Computed values

| Compound | Case | Method | Remark | Result |
|---|---|---|---|---|
| a free-standing (001) film of 6 cation layers cut from polar orthorhombic (Pca21) Hf0.5Zr0.5O2 | polar axis c, Hf and Zr in alternate planes, with 3 H2O taken up on each face per 26 Å² cell, faces named by its polarization as cut | r2SCAN+rVV10 | not checked against measurements; the film left that phase as it relaxed, and what it became depends on the search | ⟨dM–O⟩ for μ_4-O at the negative polar surface 2.23 Å; average Bader charge of O bonded to 4 cations at the negative polar face -1.33 e; average cation–OH bond length for 2-fold coordinated OH on the negative polar surface 2.21 Å; average Bader charge qB of OH bridging 2 cations on the negatively polarised face -0.68 e; mean Bader charge of H2O bound to no cations (at the polarization's negative face) -0.01 e |
| free-standing ZrO2 slab (parent phase: polar orthorhombic Pca21, orientation: (111), cation layers: 5) | polar axis [001], F-substituted surfaces, 2 O per 46 Å² on each face exchanged for 2 F apiece | r2SCAN+rVV10 | not checked against measurements; it may have no barrier to the lower form; only metastable | ⟨dM–O⟩ for μ_4-O at the negative polar surface 2.20 Å; average Bader charge of O bonded to 4 cations at the negative polar face -1.36 e |
| isolated slab with 5 metal-atom layers built from bulk P21/c HfO2 in the (-111) orientation | with 1 adsorbed NH3 per face in a 44 Å² surface unit cell | r2SCAN+rVV10 | not checked against measurements | mean bond distance from surface O to its 4 nearest-neighbor cations 2.18 Å; mean QTAIM charge of surface O with 4 nearest-neighbour cations -1.35 e |